DFT results

| compound | space group | theory | result |
|---|---|---|---|
| B33 ZrNi | Cmcm | r²SCAN | unscreened plasma energy of the conduction electrons 3.68 eV; lowest principal unscreened plasma frequency 3.30 eV; lowest plasmon frequency 15.49 eV; solar absorptivity of the opaque material 41 %; fraction of daylight transmitted by a 10-nm-thick film 22 %; hyperbolic bandwidth 0.00 eV |
| CuNi3 | Imm2 | r²SCAN | nearest-neighbour spacing d(Ni–Ni) 2.46 angstrom; nearest-neighbour Ni–Cu distance 2.47 angstrom |
| Y2Au3Ga2 | C2/m | r²SCAN | elastic stiffness C11 120 GPa; elastic stiffness C12 93.7 GPa; elastic stiffness C13 60.6 GPa; elastic stiffness C22 143 GPa; elastic stiffness C23 90.7 GPa; elastic stiffness C33 195 GPa |
| ScRu2Si | P4/mmm | r²SCAN | mean Sc Bader volume 8.8 Å^3; mean Ru Bader volume 17.2 Å^3; mean Si Bader volume 12.9 Å^3 |